Calculated properties

r2SCAN meta-GGA predicts that the (10-10) surface of Ba5Co5O14 (P-3m1) has a surface energy σ of 0.84 J/m2.

DD-RSH-CAM with spin-orbit coupling predicts that Ga4SbAs3 (P-43m, cubic) has a computed energy band gap of 0.73 eV. When GaAs0.75Sb0.25 (alloy, F-43m) is measured, the band gap is 1.08 eV (film, 300 K, photoemission).

r2SCANh gives Al3InP4 (P-43m, cubic) a magnetic moment of 0.00 μB per atom.

r2SCAN+rVV10 predicts that a (01-11)-oriented Ti5PtBa6O18 surface (P3m1, trigonal) (remark: may be polar) has a surface energy σ of 1.42 J/m2.

DFT (PBEsol) gives a (111)-oriented Al5Ge surface (Cmmm, orthorhombic) an E_vac − E_F of 4.10 eV.

r2SCAN+rVV10 gives a (102)-oriented SnAlCuSe4 surface (I-4, tetragonal) (remark: may be polar) a surface energy σ of 0.68 J/m2.

r2SCAN meta-GGA gives Ga5CuTe8 (P-42m, tetragonal) a volume per atom of 30.4 A^3/atom.

r2SCAN+U gives VBaTeO6 (P-31c, trigonal) a computed minimum direct band gap of 1.57 eV.